Calculated properties

DB_As (back bonds to two Ga) near the interface between Al2O3 and (001)-oriented GaAs with As termination, 0.7 Å into the GaAs from interface 1, the upper As-terminated (001) face of GaAs against Al2O3, total charge +1, reaction: As-H + H in a bond of the channel → bare As + H2 by HSE06 (remark: one path at one site in one model; the bonds that change differ from those named; an end point may not be fully relaxed; more than one step, with one saddle converged; not checked against measurements) -> activated-complex energy relative to an isolated uncharged dangling bond, H2 in vacuum and a hole at the GaAs valence-band top 0.58 eV